First-principles data

beta-Si3N4 [P63/m], started as P63 | r²SCAN (remark: doubtful: it includes the strain energy of another functional's geometry) | energy relative to the P63/m phase -0.01 meV atom⁻¹